| compound | symmetry | case | functional | result |
|---|---|---|---|---|
| Fe$_6$AlGe | P4/mmm, tetragonal | - | HSE06 hybrid DFT | density of states within about 0.2 eV of the Fermi level 0.377 states/eV per atom; spin polarisation near the Fermi level -26.04 %; largest spin moment on one atom 3.066 μB |
| CaRhGeSi$_2$ | I4mm, tetragonal | on the lattice of SrRhGeSi2 | LDA+SOC | density of states within about 0.2 eV of the Fermi level 0.369 states/eV per atom |
| Hg2Pb2AsP2Sb | C2 | on the lattice of Cd2Pb2AsP2Sb | HSE06 hybrid DFT | density of states within about 0.2 eV of the Fermi level 0.033 states/eV per atom |
| LaPdGa$_3$ | I4mm, tetragonal | - | r2SCAN meta-GGA | density of states within about 0.2 eV of the Fermi level 0.416 states/eV per atom |